Simulation summary

## the aqueous cleavage of the Si-N bond of Si(NH2)3-N(CH3)SiH3 (a cluster model of SiCN) by water (helped by H3PO4), 3 further explicit waters, etchant at 1 mol/L, associative path
ωB97M-V/SMD//B3LYP-D4 results
remark: this method missed its lab check
Gibbs energy of the eighth intermediate relative to the separated reactants (adduct, 25 °C): -38.6 kJ/mol
free energy of the product complex with respect to the isolated reactants at 25 °C: -88.5 kJ/mol